{"formula": "bare Mo(110) slab", "case": "C atom (bonded to H and 2 C, and to 2 Mo of the surface; C-C 1.48 to 1.52 Å, C-surface Mo 2.24 to 2.61 Å) of intact adsorbed CoCp2, areal coverage of 0.89 per square nanometer", "xc": "RPBE ΔSCF on r2SCAN+rVV10 geometries", "remark": "its lab check passed, but had no case like this; partly dissociated, with a bond stretched by over 18%", "core-level C 1s binding energy (from the Fermi level, calibrated to one measured line) [eV]": 284.11}
{"formula": "Si on Hf's site near the interface of monoclinic HfO2(001) on amorphous SiO2", "case": "interface 1 + 5.8 Å into m-HfO₂, 7 oxygen neighbours", "xc": "HISS", "remark": "one site in one model; the same calculation in HSE06 missed its lab check", "transition level above valence band of monoclinic HfO2 (0/-1) [eV]": 5.58, "transition level above valence band of monoclinic HfO2 (-1/-2) [eV]": 5.79}
{"formula": "a-In-Ga-O (cation ratio In:Ga = 1:1)", "case": "In atom (neighbours O at 2.05, 2.06, 2.10, 2.27 and 2.30 Å; nearest metal Ga at 2.90 Å; 3.81 Å from the defect) at an O vacancy (charge +1; the missing O was bonded to 1 In and 2 Ga; nearest metals Ga at 1.6 Å, In at 2.1 Å, Ga at 2.8 Å, In at 3.4 Å and Ga at 3.5 Å)", "xc": "HSE06 on r2SCAN geometries", "remark": "a learned potential made the glass", "net s spin on the atom (in its PAW sphere) [electrons]": 0.003, "net p spin on the atom (in its PAW sphere) [electrons]": 0.001, "net d spin on the atom (in its PAW sphere) [electrons]": 0.000}
{"formula": "silicon dangling bond with two Si neighbors and one O neighbor, near the interface between Si(001) and HfSiO₄", "case": "0.7 Å into the Si from interface 1, the upper (001) face of Si against HfSiO4, total charge 0, reaction: Si• + HF → Si-F + H", "xc": "DFT-r2SCAN", "remark": "one path at one site in one model; the released atom ends up bonded, not free; not checked against measurements", "energy of the initial state relative to the neutral dangling bond alone and HF in the gas [eV]": -0.32, "energy of the transition state relative to the neutral dangling bond alone and HF in the gas [eV]": 0.64, "energy of the final state relative to the neutral dangling bond alone and HF in the gas [eV]": -1.20}
{"formula": "SiO₂(101) (α-cristobalite, 4.9 single silanols/nm²)", "case": "band of the bend of OH bonded to B (mixed with the B-O stretch of OH bonded to B; the 2nd highest in wavenumber of 3 such; one mode per cell) at the reacting site before the step B-O-H* + Hf(NMe2)4 → B-O-Hf(NMe2)3* + HNMe2 (earlier: BCl3 binds at O-H and loses Cl as HCl, then H2O replaces the grafted group's Cl with OH, releasing HCl (twice)), 1.6 nm² supercell", "xc": "DFT-PBEsol", "remark": "such values missed their lab check in r2SCAN+rVV10", "harmonic wavenumber [cm-1]": 1019}
{"formula": "surface step NH₃* + Cl* ⟶ NH₂* + HCl* on NiAl(100) terminated by Al", "xc": "harmonic transition-state theory on r2SCAN+rVV10//rev-vdW-DF2", "remark": "the same calculation in rev-vdW-DF2 missed its lab check on barriers; a lower minimum lies just before the saddle; a reactant or product has no intact minimum", "log10 of the forward rate constant in s⁻¹ (200 °C, per site at unit coverages)": -6.2, "log10 of the forward rate constant in s⁻¹ (300 °C, per site at unit coverages)": -3.0, "log10 of the forward rate constant in s⁻¹ (400 °C, per site at unit coverages)": -0.8}
{"formula": "gas-phase protolysis InCp + HBr → InBr + CpH", "xc": "ωB97X-D3(BJ)", "activation entropy at 298 K and 1 bar (from separated reactants, singlet path) [J/(mol K)]": -126.3, "zero-point contribution to the activation enthalpy (from separated reactants, singlet path) [kJ/mol]": -3.6}
{"formula": "SiO₂/4H-SiC structure (polar faces) after nitridation", "case": "C atom (bonded to 2 H at 1.09 Å and 2 Si at 1.93 to 1.97 Å; bonded to the added H; 1.3 Å into the amorphous SiO2 from the interface at the Si face (0001) of 4H-SiC) at interstitial H (charge 0; spin moment 1 μB; 1.5 Å into the amorphous SiO2 from the interface at the Si face (0001) of 4H-SiC) in a stack", "xc": "PBEsol ΔSCF on HSE06 geometries", "remark": "atoms' shifts narrowly missed their lab check; one small model of the interface; includes a wider rearrangement of the stack; atoms move off their sites; includes this model's interface dipole", "initial-state part of the C 1s shift (relative to the mean line inside the 4H-SiC without the defect) [eV]": -0.25, "final-state (screening) part of the C 1s shift (relative to the mean line inside the 4H-SiC without the defect) [eV]": 0.62}
{"formula": "rutile titanium dioxide", "case": "point defect Tc(Ti), net magnetization 1 μB (q = +2), 2 μB (q = +1)", "xc": "DD-r2SCAN", "remark": "depends on the cell's size; such values missed their lab check", "emission width at 0 K (electron capture at charge +2) [eV]": 0.49}
{"formula": "a-Ga-Zn-O (cation ratio Ga:Zn = 1:5)", "case": "Zn atom (bonded to 4 O; 2.20 Å from the defect) at an O vacancy (charge +2; the missing O was bonded to 2 Ga and 1 Zn; nearest metals Ga at 1.9 Å, Zn at 2.2 Å, Zn at 3.3 Å, Zn at 3.5 Å and Zn at 3.5 Å)", "xc": "DFT-r2SCAN", "remark": "not checked against measurements; a learned potential made the glass; includes a lasting rearrangement of the glass; without the cell's charged background, about 0.2 eV higher per unit of positive charge; with the core hole its sign may differ", "initial-state Zn 1s binding-energy shift (relative to its element's mean in the defect-free film) [eV]": 0.39, "initial-state Zn 1s binding-energy shift (relative to the same atom without the defect) [eV]": 0.03}
{"formula": "bare buckled-dimer Ge(100)-p(2×2) surface", "case": "band of the symmetric Si-C stretch of CH3 bonded to Si (one mode per cell) at the reacting site after the step SiMe3(NMe2) → SiMe3* + NMe2*, 1.3 nm² supercell", "xc": "DFT-PBEsol", "remark": "the product may have lower forms", "mean length of the stretching bonds [Å]": 1.877}
{"formula": "hydroxylated α-Al₂O₃(0001) surface (15.3 bridging OH nm⁻²)", "case": "reaction O-H* + Ni(acac)2 → O-Ni(acac)* + Hacac (first ligand exchange), surface cell area 1.37 nm²", "xc": "r2SCAN+rVV10", "H-O distance at the transition state (a bond that the reaction forms) [Å]": 1.00, "Ni-O distance at the transition state (a bond that the reaction forms) [Å]": 2.07, "O-H distance at the transition state (a bond that the reaction breaks) [Å]": 1.86, "Ni-O distance at the transition state (a bond that the reaction breaks, shorter of two) [Å]": 2.02, "Ni-O distance at the transition state (a bond that the reaction breaks, longer of two) [Å]": 3.25, "lower bound on the transition state's imaginary frequency [cm-1]": 55}
{"formula": "Sc-O bond breaking by H2O in the water-solvated ScF₂(H₂O)-OSc(OH)₂(H₂O) cluster model of Sc₂O₃", "case": "microsolvated by 3 additional waters, hydrolysis in pure water", "xc": "ωB97M-V/C-PCM//B3LYP-D4", "remark": "this method missed its lab check; the change with temperature is unreliable; the metal has fewer neighbors than in many solids, so may react far more easily than its film; the metal may hold too few waters; ωB97M-V's barriers on metals are below measured ones; forms with a further bridge, which can be much lower, were left out", "log10 of the Eyring rate per bond in s⁻¹ (80 °C, in pure water)": 5.1, "log10 of the Eyring rate per bond in s⁻¹ (160 °C, in pure water)": 6.3}
{"formula": "polar Pca2₁ phase of ZrO₂ with 3.12 cat.% Al and Cl on 1.56% of anion sites", "case": "cell and ions relaxed to zero stress, single Zr₃₁AlO₆₃Cl SQS cell, single-domain state, 1 along the long axis, 3 along P measured from the fluorite phase", "xc": "DFT-r2SCAN", "remark": "not checked against measurements", "elastic constant C44 [GPa]": 83, "elastic constant C55 [GPa]": 69, "elastic constant C66 [GPa]": 108}
{"formula": "monoclinic Ga₂O₃ (gallium oxide)", "sg": "C2/m, No. 12", "case": "cleavage fracture along a (100) sheet of H_i defects, β-gallia structure, axes ordered b < c < a, monoclinic angle 104°, H coverage 5.64 nm⁻² or 1 per 2D primitive cell, neutral cell, cleavage across a 1.83 Å interplanar gap, both faces O-terminated", "xc": "DFT-r2SCAN", "traction (at a rigid opening of 0.25 Å) [GPa]": 8.88, "traction (at a rigid opening of 0.34 Å) [GPa]": 9.02, "traction (at a rigid opening of 0.45 Å) [GPa]": 8.94, "traction (at a rigid opening of 0.65 Å) [GPa]": 7.70, "traction (at a rigid opening of 0.9 Å) [GPa]": 5.92, "traction (at a rigid opening of 1.4 Å) [GPa]": 3.43}
{"formula": "Ni solute at the fcc Cu Σ5 (001) twist grain boundary", "case": "one segregated atom for every 0.64 nm² of boundary", "xc": "DFT-r2SCAN", "remark": "only its sign was checked against measurements", "Rice-Wang change in the work of separation per solute atom (negative if embrittling) (solute at its most stable site on either fracture surface) [eV]": -0.03, "change in the work of separation per area (solute at its most stable site on either fracture surface) [J/m²]": -0.01}
{"formula": "TiN(001)/a-SiO₂/TiN(001) stack with 1.7 extra O atoms per nm²", "case": "N atom (bonded to 5 Ti at 2.04 to 2.11 Å; 2.1 Å from the defect's centre; 2.2 Å into the electrode from the electrode's outer plane) at a Ti vacancy (in the electrode's outer plane) in a stack", "xc": "PBEsol ΔSCF on r2SCAN geometries", "remark": "atoms' shifts narrowly missed their lab check; one small model of the interface", "core-level N 1s binding energy (from the Fermi level, calibrated to one measured line) [eV]": 396.90, "core-level N 1s binding-energy shift (relative to the mean line inside the electrode without the defect) [eV]": -0.54, "initial-state part of the N 1s shift (relative to the mean line inside the electrode without the defect) [eV]": -0.55, "final-state (screening) part of the N 1s shift (relative to the mean line inside the electrode without the defect) [eV]": 0.01}
{"formula": "Si(100)-(2×1), with one OH and one H on each dimer, and every OH on the same side of the row", "case": "surface O atom (bonded to Si, and to Si of the adsorbate; level with the adsorbate-free surface's top heavy atom) beside the adsorbed product of the step O-H* + SiH2(NEt2)2 → O-SiH2(NEt2)* + HNEt2, coverage 0.85 per nm²", "xc": "HSE06 ΔSCF on r2SCAN+rVV10 geometries", "remark": "its lab check passed, but had no case like this; the surface is metastable, as it has a lower form; the product may have lower forms", "core-level O 1s binding energy (from the vacuum level of the adsorbate-free surface, calibrated to one measured line) [eV]": 536.13}
{"formula": "extra hydrogen atom in an interstitial position near the boundary between Al₂O₃ (amorphous) and In₂O₃(001) (bixbyite)", "case": "1.2 Å into the amorphous Al2O3 from interface 1, bonded to 1 O at charge +1, bonded to 2 In at charge -1, Fermi level at the VBM of bixbyite In2O3, against H2 molecules", "xc": "DFT-r2SCAN", "remark": "one site in one model; its depth differs with its charge; not checked against measurements", "formation energy (charge -1) [eV]": 3.32}
{"formula": "a bilayer of H-WSTe (S-W-Te from the bottom) in AbA AbA stacking", "case": "sites lettered from the bottom, anions in capitals", "xc": "optB86b-vdW", "remark": "not checked against measurements; rough, as the gap is nearly or fully closed; sensitive to the choice of valence shells", "energy relative to AbA BcB stacking [meV per unit cell]": 83.33, "interlayer spacing between the facing atomic planes [Å]": 3.846}
{"formula": "reaction Al(dmap)I* → Al(dmap)* + I* on Al/Cu-terminated θ-CuAl2(101)", "case": "dmap: 1-dimethylamino-2-propoxide", "xc": "optB88-vdW//rev-vdW-DF2", "remark": "this method puts whole depositions too far uphill", "reaction energy (each species adsorbed separately) [eV]": 0.09}
{"formula": "Ta2C", "sg": "P-3m1", "case": "interstitial Cl, most stable site, Cl takes a site of C and pushes that atom out, Cl next to 6 Ta, host C displaced off the lattice sites, Cl taken from Cl2 gas", "xc": "DFT-r2SCAN", "remark": "not checked against measurements; the lowest interstitial has a host atom off its site, which may take a high barrier to reach; in the undisturbed crystal it would dissolve less, bind to vacancies more strongly and perhaps move faster", "solution energy (without zero-point energy) [eV]": 4.68, "solution energy (with zero-point energy) [eV]": 4.73}
{"formula": "amorphous mixed oxide of indium, gallium and zinc in the atomic proportions 1:3:6", "case": "O atom (bonded to 3 Ga; to 3 Ga and 1 Zn without the defect; 2.34 Å from the defect) at an O vacancy (charge 0; the missing O was bonded to 1 Ga and 3 Zn; nearest metals Zn at 1.5 Å, Ga at 2.2 Å, Zn at 2.4 Å, Zn at 2.6 Å and Ga at 3.1 Å)", "xc": "DFT-r2SCAN", "remark": "not checked against measurements; a learned potential made the glass; it may ionize in a larger cell; with the core hole its sign may differ", "initial-state O 1s binding-energy shift (relative to its element's mean in the defect-free film) [eV]": 0.80, "initial-state O 1s binding-energy shift (relative to the same atom without the defect) [eV]": -0.07}
{"formula": "wurtzite gallium nitride", "sg": "P6₃mc, No. 186", "case": "point defect Hg(Ga), charge +1, spin 1, about Cs symmetry, nucleus: Ga with 4 N at 1.93 to 1.95 Å, 3.91 Å from the atom with the most spin, mean of 2 alike", "xc": "DD-PBE0 on HSE06 geometries", "quadrupole coupling eQVzz/h of ⁶⁹Ga [MHz]": -7.72, "net spin on the atom (in its Voronoi cell) [electrons]": 0.002}